Within rev-vdW-DF2, the band of the Si-N stretch of NH2 bonded to Si (mixed with the motion of the slab's own bonds; rock of NH2 bonded to Si; 2 modes per cell) at the reacting site before the step N-H* + HfCl4 → N-HfCl3* + HCl on α-cristobalite SiO<sub>2</sub>(101) with a surface NH<sub>2</sub> density of 4.9 nm⁻² (1.6 nm² supercell) (remark: one of several forms of this termination) is found to have a mean internuclear distance r of the bonds taking part in the stretch of 1.719 Å.
Within r²SCAN+rVV10, the band of the antisymmetric B-H stretch of BH2 bonded to two Ge (one mode per cell) at the reacting site after the step BH3(g) → BH2* + H* (at the two atoms of one dimer (bare Ge and bare Ge)) on clean Si(001)-2×1 (2.4 nm² cell) (remark: the product may have lower forms) is found to have a mean internuclear distance r of the bonds taking part in the stretch of 1.198 Å and a Cartesian interatomic force constant along the bond of 21.3 eV/Å².
The band of the antisymmetric Si-N stretch of NH bonded to two Si (mixed with the bend of NH bonded to two Si; one mode per cell) at the reacting site after the step N-H* + MoCl5 → N-MoCl4* + HCl on β-Si<sub>3</sub>N<sub>4</sub>(0001) with 6.0 NH<sub>2</sub>/nm² and 6.0 NH/nm² (1.5 nm² supercell) was studied in rev-vdW-DF2 (remark: the product may have lower forms), where its mean internuclear distance r of the bonds taking part in the stretch equals 1.718 Å.